Calculated properties

An F atom (in F5Mo; bonded to Mo; one of 2 alike) of the adsorbed product of the step O-H* + MoF6 → O-MoF5* + HF on hydroxylated (-111) surface of monoclinic HfO2 with 2.3 terminal and 2.3 bridging OH groups per nm² (adsorbed at a surface density of 0.76 × 10¹⁴ per cm²) was studied in PBEsol ΔSCF on r²SCAN+rVV10 geometries (remark: its lab check passed, but had no case like this; the product may have lower forms), where its BE(F 1s) relative to E_vac of the surface prior to adsorption (single-line experimental calibration) equals 689.80 eV.
gaseous RhCp(PMe3) (name: (cyclopentadienyl)(trimethylphosphine)rhodium) was studied in binary-encounter-Bethe (BEB) theory on Hartree-Fock orbitals with an ωB97M-V threshold (remark: not checked against measurements; Hartree-Fock's electronic state may differ from DFT's; a ground state's spin is unsure), where its total ionisation cross section σ_ion for 8 eV electrons equals 0.553 Å², its total ionisation cross section σ_ion for 10 eV electrons equals 1.63 Å², its total ionisation cross section σ_ion for 12 eV electrons equals 3.10 Å², its total ionisation cross section σ_ion for 15 eV electrons equals 5.83 Å², its total ionisation cross section σ_ion for 20 eV electrons equals 11.9 Å² and its total ionisation cross section σ_ion for 30 eV electrons equals 20.7 Å².
Within LAK + Landauer transport, the Σ25 (534)[11-2] symmetric tilt grain boundary in bcc Nb (remark: the same calculation in r2SCAN missed its lab check; may depend on the cell's size; the boundary changed form in its last relaxation) is found to have an AR of 0.620 fΩ m², a 1 − T̄ (T̄ = mean electron transmission probability) of 53.4 % and a Landauer conductance per unit cross-sectional area of 0.8616 ×10¹⁵ S/m².
Within r2SCAN, a Ga atom (bonded to 4 O; 3.37 Å from the defect) at interstitial H (charge -1; as a hydroxyl; nearest metals Ga at 2.5 Å, Ga at 2.5 Å, Ga at 2.7 Å, Ga at 3.0 Å and Ga at 3.1 Å) in amorphous In-Ga-O with In:Ga = 1:5 (remark: not checked against measurements; a learned potential made the glass; metals trap two of the electrons, and in HSE06 such forms are almost never as stable as charge +1; includes a lasting rearrangement of the glass; without the cell's charged background, about 0.2 eV higher per unit of positive charge; with the core hole its sign may differ) is found to have a Ga 1s BE shift (initial state only) vs. mean Ga BE of the defect-free film of 0.14 eV and an initial-state Ga 1s core-level binding energy shift relative to the same atom in the defect-free structure of 0.03 eV.